GGA-PBEsol run on ordered Ta₀.₆₂₅Nb₀.₃₇₅ in P4/mmm, (001) biaxial strain, ε∥ = +1.5%, ε⊥ = 0 finished: density of states within about 0.2 eV of the Fermi energy = 1.481 states/eV per atom, ⟨σ∥⟩ (tension positive) = 6.319 GPa
TASK run on ScAlBr₆ in Fm3̄m (remark: doubtful) finished: hole conductivity effective mass (directional harmonic mean) = 1.089 m₀
vdW-DF3-opt1 run on ordered Cu₂CdSn₀.₅Si₀.₅SSe₃ in Cm, +1% uniaxial deformation along [001] (remark: doubtful: the gap is so narrow that the bands may be crossed or inverted) finished: computed band gap = 0.03 eV
PET-OMAD-S (machine-learned potential) run on Ti₅Ta in P6̄2m finished: G_VRH = 53.65 GPa, VRH-averaged elastic modulus E = 140.6 GPa, second-order elastic constant C11 = 200.0 GPa, second-order elastic constant C12 = 80.83 GPa, second-order elastic constant C13 = 83.85 GPa, second-order elastic constant C33 = 217.4 GPa
PET-MAD-S 1.6 (machine-learned potential) run on Ni₂AuSn₄ in R3̄m, (112̄0) biaxial strain, ε = +1.2% finished: ΔE vs. the undeformed cell = 2.656 meV atom⁻¹, ⟨σ∥⟩ (tension positive) = 1.767 GPa
r²SCAN run on Ba₃Mg₂Cu₂As₄ in P3̄m1 finished: V/N = 25.9 A^3/atom
r²SCAN run on rock salt cadmium oxide, (001) biaxial strain, ε = -1% (remark: doubtful: the gap is so narrow that the bands may be crossed or inverted) finished: computed direct band gap = 1.485 eV; vs measured: unstrained CdO (rocksalt, Fm-3m): smallest direct gap = 2.35 eV (direct optical gap)
BEEF-vdW run on scheelite lutetium niobate finished: hole conductivity effective mass (directional harmonic mean) = 2.236 m₀
r²SCAN run on Ti2Nb5 in C2/m finished: D_calc = 7.493 g/cm³, ⟨dNN⟩ = 2.746 angstrom, cell parameter a = 10.14 angstrom, unit-cell parameter b = 3.308 angstrom, c-axis lattice parameter = 7.541 angstrom, conventional-cell β = 101.0 °
rev-vdW-DF2 run on AlGaS₂Se in Cmc2₁, (010) biaxial strain, ε = -1.6% finished: V/N = 20.4 A^3/atom
PET-OMat-S (machine-learned potential) run on Be₂HgZn₂Se₅ in R3m, +1.5% axial strain along [112̄0] at fixed cross-section finished: ΔE vs. the undeformed cell = 1.405 meV atom⁻¹, stress along the uniaxial loading direction (positive for tension) = 1.331 GPa
GGA-PBEsol run on Lu3CAs in Cmcm finished: density of states within about 0.2 eV of the Fermi energy = 0.739 states/eV per atom